Computed values

Compound	Symmetry	System	Method	Remark	Result
2H-MoS2	#194	substitutional tantalum on the molybdenum site paired with the hydrogen interstitial	hybrid DFT (HSE06)	at or just beyond a band edge in HSE06	(0/-1) CTL above the VBM 1.37 eV; (0/-1) CTL below the CBM -0.05 eV
CuPt-ordered GaAlAs2	-	interstitial aluminum	r2SCAN with HSE06 band edges	-	(+3/+1) CTL above the VBM 0.31 eV; (+3/+1) CTL below the CBM 1.41 eV
HfSnO4	Cmmm	Mn on Hf's site	r2SCAN with HSE06 band edges	further charges may be stable	(0/-1) CTL above the VBM 2.76 eV; (0/-1) CTL below the CBM 1.36 eV; (-1/-2) CTL above the VBM 3.43 eV; (-1/-2) CTL below the CBM 0.69 eV
cotunnite HfO2	Pnma	Nb on Hf's site	r2SCAN with HSE06 band edges	further charges may be stable	(+1/0) CTL above the VBM 3.83 eV; (+1/0) CTL below the CBM 1.15 eV; (0/-1) CTL below the CBM 0.75 eV
diamond-cubic Ge	Fd-3m	Na on Ge's site	hybrid DFT (HSE06)	-	(-1/-2) CTL above the VBM 0.47 eV; (-1/-2) CTL below the CBM 0.29 eV; (-2/-3) CTL above the VBM 0.61 eV; (-2/-3) CTL below the CBM 0.16 eV
copper niobium oxide CuNb13O33	#12	niobium on the copper site	DD-RSH-CAM	By its imaginary polar vibration the perfect crystal would distort at 0 K, and these numbers are for the undistorted form	(+4/+3) CTL above the VBM 1.74 eV; (+4/+3) CTL below the CBM 1.27 eV
CdGa4As4Se	R3m	Li on Cd's site	hybrid DFT (HSE06)	-	(0/-1) CTL above the VBM 0.04 eV; (0/-1) CTL below the CBM 1.07 eV
cubic HfV2O7	#205	hydrogen interstitial	DD-RSH-CAM	-	(+1/0) CTL above the VBM 3.36 eV; (+1/0) CTL below the CBM 2.72 eV
Ga4SiO8	#12	substitutional manganese on the gallium site, site 4i at 0.46 0 0.28	r2SCAN with HSE06 band edges	further charges may be stable	(+2/+1) CTL above the VBM 1.27 eV; (+2/+1) CTL below the CBM 3.33 eV; (+1/0) CTL above the VBM 2.09 eV; (+1/0) CTL below the CBM 2.51 eV
Na2PtSe2	Cmc21	interstitial H	DD-RSH-CAM	-	(+1/-1) CTL above the VBM 1.34 eV; (+1/-1) CTL below the CBM 1.04 eV
macedonite (PbTiO3)	-	iron interstitial	r2SCAN with HSE06 band edges	further charges may be stable	(+4/+3) CTL above the VBM 0.36 eV
barium titanium nitride Ba4TiN4	#2	substitutional niobium on the titanium site	r2SCAN with HSE06 band edges	further charges may be stable	(+1/0) CTL above the VBM 1.66 eV; (+1/0) CTL below the CBM 0.02 eV